According to TPSS, H substituting for O in KBe2BO3F2 in R32 (1 in 12) has a total spin moment per cell of 1 Bohr magnetons and a largest local magnetic moment (spin contribution) of 0.210 Bohr magnetons.
According to PBE, AgCuAl2(010) surface in Cm, #8 (8.9 Å film) has a specific surface energy of 0.87 J m-2.
At the r²SCAN level, the (11-20) surface of MoP in P63/mmc (8.0 Å film) shows a WF of 4.46 eV.
At the LDA level, the (11-20) surface of Ga2Al3As4Sb in R3m (8.3 Å film) shows a VBM depth below vacuum of 5.27 eV.
According to PBEsol, SnGe in C2/m has an atomic volume of 22.6 Å³/atom.
At the PBE level, TiNbMo2(010) surface in Imm2, #44 (4.5 Å film) shows a DOS within ~0.2 eV of EF of 1.376 states/eV per atom.
At the r²SCAN level, MgZnCdO3 in Cm, #8 shows an atomic volume of 13.2 Å³/atom.
According to rev-vdW-DF2, a free-standing 2D crystal of 1T-TiSe2 (1 layer) has a WF of 5.51 eV.
According to PBE+D3, InGaSeTe in P1 has a calculated widest DOS gap near the Fermi level EF of 0.278 eV and a calculated energy gap between occupied and unoccupied states of 0.278 eV.
According to HSE06@PBE, the (11-20) surface of Li2HfF6 in P-31m (10.1 Å film) has a calculated band-gap energy of 7.04 eV.
At the PBEsol level, Lu4IrCuZn2 in R-3m (remark: without LO-TO splitting) shows a highest optical phonon frequency at Γ of 154 cm-1.
At the PBE+D3(BJ) level, Se substituting for Cl in orthorhombic CaCl2 in Pnnm (1 in 16) (remark: doubtful: it includes the strain energy of another functional's geometry) shows a substitutional energy of 3.15 eV.